DFT results

orthorhombic MnScInS3 (No. 62) by r2SCAN → Mn–S nearest-neighbor distance 2.38 angstrom, Sc–S nearest-neighbor distance 2.53 angstrom, In–S nearest-neighbor distance 2.69 angstrom
K5TaO4Cl2 (Amm2) by r2SCAN → Ta–O nearest-neighbor distance 1.86 angstrom, K–O nearest-neighbor distance 2.67 angstrom, K–Cl nearest-neighbor distance 3.00 angstrom